DFT results

Compound, Space group, Functional, Result
ErPdSn, Pnma, DFT-r2SCAN, interband contribution to ε_2 at 0.5 eV 32; interband contribution to ε_2 at 0.75 eV 17; interband contribution to ε_2 at 1 eV 18; interband contribution to ε_2 at 1.25 eV 19; interband contribution to ε_2 at 1.5 eV 17; interband contribution to ε_2 at 2 eV 14
Zr2GeN, "P6_3/mmc, No. 194", DFT-r2SCAN, interband contribution to ε_2 at 0.5 eV 51; interband contribution to ε_2 at 0.75 eV 36; interband contribution to ε_2 at 1 eV 28; interband contribution to ε_2 at 1.25 eV 25; interband contribution to ε_2 at 1.5 eV 19; interband contribution to ε_2 at 2 eV 16
Al2TaSc, "Pmmm, No. 47", DFT-r2SCAN, interband contribution to ε_2 at 3 eV 15; interband contribution to ε_2 at 5 eV 8.4
Zn5Cu2Ir, "I4/mmm, No. 139", DFT-r2SCAN, interband contribution to ε_2 at 0.5 eV 43; interband contribution to ε_2 at 0.75 eV 31; interband contribution to ε_2 at 1 eV 35; interband contribution to ε_2 at 1.25 eV 25; interband contribution to ε_2 at 1.5 eV 21; interband contribution to ε_2 at 2 eV 14
AgMg5La6, "Cmmm, No. 65", DFT-r2SCAN, interband contribution to ε_2 at 3 eV 9.0; interband contribution to ε_2 at 5 eV 4.3
ScCuGa2, Cmcm, DFT-r2SCAN, interband contribution to ε_2 at 3 eV 16; interband contribution to ε_2 at 5 eV 8.2
Sn12Zn4Ba, "Im-3, No. 204", DFT-r2SCAN, interband contribution to ε_2 at 0.5 eV 145; interband contribution to ε_2 at 0.75 eV 128; interband contribution to ε_2 at 1 eV 71; interband contribution to ε_2 at 1.25 eV 42; interband contribution to ε_2 at 1.5 eV 32; interband contribution to ε_2 at 2 eV 26
ZrSc2N, "Immm, No. 71", DFT-r2SCAN, interband contribution to ε_2 at 0.5 eV 25; interband contribution to ε_2 at 0.75 eV 21; interband contribution to ε_2 at 1 eV 28; interband contribution to ε_2 at 1.25 eV 22; interband contribution to ε_2 at 1.5 eV 17; interband contribution to ε_2 at 2 eV 16
Ni3Sb2Te2, C2/m, DFT-r2SCAN, interband contribution to ε_2 at 0.5 eV 76; interband contribution to ε_2 at 0.75 eV 60; interband contribution to ε_2 at 1 eV 47; interband contribution to ε_2 at 1.25 eV 41; interband contribution to ε_2 at 1.5 eV 31; interband contribution to ε_2 at 2 eV 17
GaTi6Sb2, "P-62m, No. 189", DFT-r2SCAN, interband contribution to ε_2 at 0.5 eV 53; interband contribution to ε_2 at 0.75 eV 52; interband contribution to ε_2 at 1 eV 38; interband contribution to ε_2 at 1.25 eV 33; interband contribution to ε_2 at 1.5 eV 28; interband contribution to ε_2 at 2 eV 16
Pr2Li2Ge3, "Cmcm, No. 63", DFT-r2SCAN, interband contribution to ε_2 at 0.5 eV 36; interband contribution to ε_2 at 0.75 eV 25; interband contribution to ε_2 at 1 eV 18; interband contribution to ε_2 at 1.25 eV 15; interband contribution to ε_2 at 1.5 eV 15; interband contribution to ε_2 at 2 eV 20
DyTiGe, P4/nmm, DFT-r2SCAN, interband contribution to ε_2 at 0.5 eV 16; interband contribution to ε_2 at 0.75 eV 16; interband contribution to ε_2 at 1 eV 16; interband contribution to ε_2 at 1.25 eV 22; interband contribution to ε_2 at 1.5 eV 18; interband contribution to ε_2 at 2 eV 19